DFT results

Compound	Symmetry	System	Theory	Remark	Result
TaNbVW	F-43m	(110) surface, 9.0 Å thick film	HISS+SOC	-	electron work function 4.9 eV
LaNiO6I	P312	(11-20) surface, 5.2 Å thick film	r²SCAN	-	net magnetization 0.2 μB/atom
Zr8Au	I4/mmm	(110) surface, 13.5 Å film	r2SCAN+SOC	-	near-Fermi-level density of states (DOS, window half-width ≈ 0.2 eV) 1.441 states/eV per atom
ScTiPd6	P4/mmm	Co incorporated on the Pd sublattice (Co_Pd) (next to 8 Pd and 4 Ti), sublattice concentration 1/24	GGA-PBEsol	-	spin polarization P close to the Fermi level -20.27 %; highest spin moment of any atom 1.562 Bohr magnetons
ScOI	C2/m	sheet, 1 layer	LDA	-	ionization potential (IP) 5.9 eV
HfZr3In4N8	I4mm	-	r2SCAN+SOC	doubtful: it includes the strain energy of another functional's geometry	formation energy -0.9 eV/atom
SrRhGe2Si	I4mm	neutral Rh vacancy (V_Rh), 45-site supercell, all Δμ = 0 relative to the elemental phases	PET-OMAD-S (machine-learned potential)	-	formation enthalpy 2.5 eV
YSc2N3	P-3m1	-	WC	-	near-Fermi-level density of states (DOS, window half-width ≈ 0.4 eV) 0.043 states/eV per atom
IrPt2Al4	C2/m	-	HISS	-	near-Fermi-level density of states (DOS, window half-width ≈ 0.4 eV) 0.112 states/eV per atom
ordered Sn0.5Ge0.5	P-4m2	Sb incorporated on the Ge sublattice (Sb_Ge) (next to 2 Ge and 2 Sn), sublattice concentration 1/16	LDA	-	substitution energy 0.3 eV
ZrVO4	P2/c	-	HSE	doubtful	calculated widest band gap in the vicinity of the Fermi level 2.370 eV
TiSi2-type TiGe2	-	-	WC	-	near-Fermi-level density of states (DOS, window half-width ≈ 0.2 eV) 0.369 states/eV per atom
TaRh	P4/nmm	neutral Rh vacancy (V_Rh), calculated in a cell of 32 atoms	r²SCAN	-	average nearest-neighbor outward relaxation at the defect site -0.028 Å; max. displacement of host atoms 0.053 Å
Mn3Cu4Ge2	-	(10-10)-oriented slab, approximately 12 Å thick, indexed in the ordered unit cell, with Pd on the outermost Cu sites	HSE	-	near-Fermi-level density of states (DOS, window half-width ≈ 0.2 eV) 0.273 states/eV per atom; spin polarization P close to the Fermi level -30.50 %; highest spin moment of any atom 4.192 Bohr magnetons
In2MnZr2S6	C2/m	Zn incorporated on the In sublattice (Zn_In), sublattice concentration 1/6	r²SCAN	not the ground state	lattice constant a 6.383 Å; unit cell dimension b 11.20 Å; unit-cell edge length c 7.591 Å; average distance from the dopant site to its 6 nearest neighbors 2.990 Å; change in average atomic volume -1.784 %
CsBiNb2O7	Pmc21	neutral O self-interstitial (O_i), 44-site supercell, all Δμ = 0 relative to the elemental phases	r2SCAN+D3(BJ)	-	formation enthalpy 0.7 eV